crystal, system, method, remark, isotropic hyperfine coupling constant of ¹⁷⁷Hf [MHz], dipolar ¹⁷⁷Hf hyperfine coupling constant T (A∥ = a_iso + 2T) [MHz]
monoclinic hafnia, "substitutional Sn on the Hf site complexed with substitutional F on the O site, charge 0, spin 1/2, on the O site with 3 Hf at a mean 2.08 Å, about C1 symmetry, nucleus: Hf with 7 O at 2.01 to 2.29 Å, 3.84 Å from the atom with the most spin", DD-PBE0 on HSE06 geometries, this charge is never the stable one; the isotropic part lacks core polarization, 7.47, 0.55